1. H diffusion along the Σ11 (113)[1-10] symmetric tilt grain boundary in fcc Cu: DFT (r2SCAN) (remark: this method missed its lab check) diffusion barrier of interstitial H along [1-10] 0.29 eV, diffusion barrier of interstitial H along [33-2] 0.34 eV
2. lateral H diffusion within the coincidence-lattice interface of Al(111) on Ti-terminated TiN(111), matched at 13:12 surface cells, rotated by 16.1°, TiN strained by -1.7% and -1.7%: DFT (PBEsol) (remark: the same calculation in r2SCAN missed its lab check; an idealized interface) diffusion barrier of interstitial H along [-101] 0.39 eV, diffusion barrier of interstitial H along [1-21] 0.39 eV
3. H diffusion along the coincidence interface of Mo(110) with Si-terminated 3C-SiC(111), matched at 6:5 surface cells, rotated by 19.5°, SiC strained by 2.3% and 0.2%: RPBE (remark: the same calculation in r2SCAN missed its lab check; an idealized interface) diffusion barrier of interstitial H along [-111] 0.46 eV, diffusion barrier of interstitial H along [1-12] 0.46 eV